First-principles data

Si₇Ge (Cm) was studied in BLYP, where its alloy formation energy referenced to the P63/mmc phases of silicon and germanium equals 11.23 meV atom⁻¹.